First-principles data

[DFT (r2SCAN)] trigonal TiV3C2Ge2 (space group #156), As substitutional on Ge (6-fold site), 1 out of 8: density of states within about 0.4 eV of the Fermi level = 0.540 states/eV per atom
[HISS] pyrochlore La2Ir2O7, S substitutional on O (next to 4 La), 1 out of 28 (remark: doubtful: the cell isn't fully relaxed): density of states within about 0.4 eV of the Fermi level = 0.095 states/eV per atom
[r2SCAN+SOC] Pt3Al (space group I4/mcm), Ta substituting for Al, 1 in 8: density of states within about 0.4 eV of the Fermi level = 0.487 states/eV per atom
[rev-vdW-DF2] SnGe13C2 (space group Cm): density of states within about 0.4 eV of the Fermi level = 0.117 states/eV per atom
[HSEsol] rhombohedral Pd4In3 (space group #148), Ag substitutional on In, 1 out of 12: density of states within about 0.4 eV of the Fermi level = 0.308 states/eV per atom
[DFT-PBEsol] tetragonal Zr4CoAg3 (space group #123): density of states within about 0.4 eV of the Fermi level = 0.998 states/eV per atom, spin polarisation near the Fermi level = 1.20 %, largest spin moment on one atom = 0.726 μB
[hybrid DFT (HSE06)] tetragonal CaCo4As2 (space group #136): density of states within about 0.4 eV of the Fermi level = 0.384 states/eV per atom, spin polarisation near the Fermi level = -42.64 %
[DFT-PBEsol] FeCo8Ni3 (space group P-31m), neutral Co-on-Ni antisite (site 2 of 2), 36-atom cell: density of states within about 0.4 eV of the Fermi level = 1.074 states/eV per atom, spin polarisation near the Fermi level = -56.37 %, net spin moment of the cell = 53.37 μB, largest spin moment on one atom = 2.449 μB
[AM05] tetragonal BaYB12 (space group #123), Ga substitutional on B (site 1 of 3), 1 out of 24: density of states within about 0.4 eV of the Fermi level = 0.076 states/eV per atom
[DFT-PBEsol] tetragonal Y2ScGa2 (space group #127), Gd substitutional on Y, 1 out of 12: density of states within about 0.4 eV of the Fermi level = 1.038 states/eV per atom, spin polarisation near the Fermi level = -1.48 %, net spin moment of the cell = 7.236 μB, largest spin moment on one atom = 7.038 μB
[TM] orthorhombic Ba2CuO3 (space group #71): density of states within about 0.4 eV of the Fermi level = 0.127 states/eV per atom
[hybrid DFT (HSE06)] tetragonal MgScCo4B4 (space group #123), neutral B-on-Co antisite defect, 40-site supercell: density of states within about 0.4 eV of the Fermi level = 0.312 states/eV per atom
[BEEF-vdW] monoclinic Ti2IrO5 (space group #12): density of states within about 0.4 eV of the Fermi level = 0.386 states/eV per atom, spin polarisation near the Fermi level = 59.90 %, largest spin moment on one atom = 0.574 μB
[hybrid DFT (HSE06)] cubic Sr3Ni4Ge4 (space group #217): density of states within about 0.4 eV of the Fermi level = 0.496 states/eV per atom
[vdW-DF-cx] cubic ScCu2Al (space group #225), neutral Cu-on-Al antisite defect, 32-site supercell: density of states within about 0.4 eV of the Fermi level = 0.449 states/eV per atom
[HSE12s] hexagonal TiPdGe (space group #189), Fe substitutional on Pd, 1 out of 9: density of states within about 0.4 eV of the Fermi level = 0.340 states/eV per atom, spin polarisation near the Fermi level = -7.79 %, net spin moment of the cell = 3.065 μB, largest spin moment on one atom = 3.320 μB
[DFT (r2SCAN)] monoclinic Mg2ZrIr3 (space group #10), Ti substitutional on Zr, 1 out of 8: density of states within about 0.4 eV of the Fermi level = 0.292 states/eV per atom
[DFT-PBEsol] monoclinic Ga5AlN5As (space group #8), neutral As-on-Ga antisite defect (site 5 of 5), 36-site supercell: density of states within about 0.4 eV of the Fermi level = 0.072 states/eV per atom
[DFT (r2SCAN)] orthorhombic HfCu2Ni (space group #31): density of states within about 0.4 eV of the Fermi level = 0.491 states/eV per atom, energy of mixing from HfNi3 and HfCu3 in the Pmmn structure = 1.138 meV/atom
[DFT (r2SCAN)] Nb3S4 (space group P63/m), Fe substituting for Nb, 1 in 12: density of states within about 0.4 eV of the Fermi level = 0.377 states/eV per atom, spin polarisation near the Fermi level = -0.45 %, net spin moment of the cell = 2.596 μB, largest spin moment on one atom = 3.027 μB
[DFT (r2SCAN)] tetragonal CoNiCu5 (space group #107), Al substitutional on Ni, 1 out of 5: density of states within about 0.4 eV of the Fermi level = 0.493 states/eV per atom, spin polarisation near the Fermi level = -38.33 %, net spin moment of the cell = 10.46 μB, largest spin moment on one atom = 1.985 μB
[r2SCAN-L] cubic ordered AlTe0.25S0.75 (space group #221): density of states within about 0.4 eV of the Fermi level = 0.338 states/eV per atom
[DFT-PBEsol] monoclinic La2ScZrAs4 (space group #10), neutral La-on-Sc antisite defect, 32-site supercell: density of states within about 0.4 eV of the Fermi level = 0.294 states/eV per atom
[HSE12] rhombohedral Y4CuZn2Ga (space group #166), Mg substitutional on Zn, 1 out of 8: density of states within about 0.4 eV of the Fermi level = 0.563 states/eV per atom